Simulation summary

monoclinic Cs2PbCu2Br6 (C2/m, No. 12) | r²SCAN+rVV10 | mean electron mass: 0.33 m_e
tetragonal Cs2RbAu3 (P4/mmm, No. 123) | r²SCAN | mean electron mass: 0.27 m_e